Computed values

| compound | system | method | result |
|---|---|---|---|
| pyridine molecule adsorbed on bare Rh(111) | undissociated, 1.01 molecules/nm² | r2SCAN+rVV10 | shortest C_ads–Rh_surf bond distance 2.17 Å; shortest N_ads–Rh_surf bond distance 2.09 Å; largest Δr(C–C) upon adsorption 0.067 Å; largest-magnitude change in C-N bond length on adsorption (signed) 0.057 Å |
| CH$_3$CH$_2$CH$_2$CH$_2$ on the mixed aluminum/rhodium-terminated RhAl (110) surface | - | rev-vdW-DF2 | smallest bond length between C of the adsorbate and Rh of the surface 2.21 Å; smallest bond length between H of the adsorbate and Rh of the surface 2.01 Å; longest intra-adsorbate C-C bond length 1.53 Å |